DFT results

formula & symmetry & system & method & remark & result \\
\hline
trigonal Au₂Cu₄Sn₃Bi₃ & P3m1, no. 156 & - & GGA-PBEsol & - & density of states within about 0.4 eV of the Fermi energy 0.410 states/eV per atom \\
monoclinic Al₄Zr₂C₅ & C2/m, no. 12 & Li_Al defect (site 2 of 2), 1-in-12 replacement & HSE & - & density of states within about 0.4 eV of the Fermi energy 0.202 states/eV per atom \\
cubic Ag₇Sn & Fm3̄m, no. 225 & - & HSE & doubtful & density of states within about 0.4 eV of the Fermi energy 0.247 states/eV per atom \\
delta-Sb₂Te & - & Mn_Sb defect (site 3 of 3), 1-in-24 replacement & HSE & - & density of states within about 0.4 eV of the Fermi energy 0.166 states/eV per atom; spin polarisation near the Fermi level 24.56 %; total spin magnetic moment of the cell 4.753 μB; maximum atom-resolved spin moment 4.404 μB \\
monoclinic SnPt₂STe₅ & Cm, no. 8 & - & rVV10 & - & density of states within about 0.4 eV of the Fermi energy 0.396 states/eV per atom \\
Ti2AgAl3 & Amm2 & neutral Al vacancy (site 3 of 3), 36-atom cell & r²SCAN & - & density of states within about 0.4 eV of the Fermi energy 0.550 states/eV per atom; spin polarisation near the Fermi level -5.48 %; total spin magnetic moment of the cell 5.336 μB; maximum atom-resolved spin moment 0.790 μB \\
tetragonal Li₃MgW₂Pd₁₈ & I4mm, no. 107 & - & HISS & - & density of states within about 0.4 eV of the Fermi energy 0.418 states/eV per atom; excess enthalpy over a mechanical mixture of P4/mmm Mg₂WPd₉ and P4/mmm Li₂WPd₉ 2.699 meV atom⁻¹ \\
MnFe2Si & Fm-3m & - & HSE03 & doubtful: the result may owe much to the strain of another method's geometry & density of states within about 0.4 eV of the Fermi energy 0.680 states/eV per atom; spin polarisation near the Fermi level -52.66 %; maximum atom-resolved spin moment 2.929 μB \\
Zr2NiZn3 & P63/mmc & W substituting for Zr, 1 in 12 & SOGGA & - & density of states within about 0.4 eV of the Fermi energy 0.882 states/eV per atom \\
LaMn2Rh3 & P6/mmm & neutral Mn vacancy, 36-atom cell & r²SCAN & - & density of states within about 0.4 eV of the Fermi energy 0.717 states/eV per atom; spin polarisation near the Fermi level 8.63 %; total spin magnetic moment of the cell 42.15 μB; maximum atom-resolved spin moment 3.806 μB \\
orthorhombic BaSr₂RhO₅ & Immm, no. 71 & Bi_Rh defect, 1-in-4 replacement & GGA-PBEsol & - & density of states within about 0.4 eV of the Fermi energy 0.408 states/eV per atom; spin polarisation near the Fermi level -17.24 %; total spin magnetic moment of the cell 1.756 μB; maximum atom-resolved spin moment 0.369 μB \\
rhombohedral ZnW₈N₉ & R3m, no. 160 & closely spaced dopants & r²SCAN & doubtful: the average over energy may be far from the value at the Fermi level itself, and can even change the other way & density of states within about 0.4 eV of the Fermi energy 0.396 states/eV per atom \\
TaWV2S8 & P-6m2 & Cl substituting for S (site 4 of 4), 1 in 24 & DFT-LDA & - & density of states within about 0.4 eV of the Fermi energy 0.585 states/eV per atom; spin polarisation near the Fermi level -3.47 %; total spin magnetic moment of the cell 1.819 μB; maximum atom-resolved spin moment 0.367 μB \\
ZrNi4P2 & P42/mnm & - & DFT-LDA & - & density of states within about 0.4 eV of the Fermi energy 0.710 states/eV per atom \\
orthorhombic MnCoPtNi & Pmmm, no. 47 & Al_Pt defect, 1-in-8 replacement & GGA-PBEsol & - & density of states within about 0.4 eV of the Fermi energy 1.218 states/eV per atom; spin polarisation near the Fermi level 24.28 %; maximum atom-resolved spin moment 2.923 μB \\
BaIr2GaSn & P4/nmm & - & BEEF-vdW & - & density of states within about 0.4 eV of the Fermi energy 0.476 states/eV per atom \\